DFT results

We ran vdW-DF-C09 on WZnCaSrO6 in Pc, No. 7 and found that its V/N is 12.1 Å³/atom.
When Al3GaPSb3 in Amm2, No. 38 is calculated with DFT (PBE), the V/N is 27.6 Å³/atom.
We ran r2SCAN meta-GGA on intermetallic Ti4Mn2BeOs in P4/mmm, No. 123 (remark: doubtful: it includes the strain energy of another functional's geometry) and found that its mixing enthalpy with respect to Fm-3m Ti2MnOs and Fm-3m Ti2MnBe is 37.74 meV per atom.
When a two-dimensional crystal of gallium(II) telluride is calculated with HSE06@PBE, the electron affinity χ is 3.46 eV.